{"compound": "Ti", "space_group": "#194", "system": "substitutional W on the Ti site at a prismatic ⟨a⟩ edge dislocation, dislocation with 1/3⟨11-20⟩ Burgers vector on the (1-100) slip plane, line sense along [0001], supercell length 9.2 Å per defect along the line", "method": "PBEsol", "remark": "the same calculation in r2SCAN missed its lab check in other metals", "dislocation binding energy E_b (E_b > 0 means attraction) [eV]": 0.72}
{"compound": "AlN, layered hexagonal, buckling suppressed by constraint, cation-site dopants Li (4.17%) and Hf (8.33%)", "system": "no applied stress, one SQS realization with cell contents Al42Hf4Li2N48", "method": "r2SCAN+rVV10", "remark": "the same calculation in HSE06 missed its lab check", "calculated energy band gap (counting any defect levels) [eV]": 2.7}